formula & functional & adatom–Co bond length (shortest) at the most stable site [Å] & vertical adatom height in the most favourable adsorption site, referenced to the clean surface's outermost atom [Å] & Bader charge at the preferred adsorption site [e] & magnitude of the adatom's Hirshfeld magnetic moment (spin only) at the lowest-energy site [μ_B] & energy of the hcp hollow relative to the fcc hollow [eV] \\
\hline
a single N adatom on Co(0001) & RPBE & 1.77 & 1.02 & -0.91 & 0.07 & -0.206 \\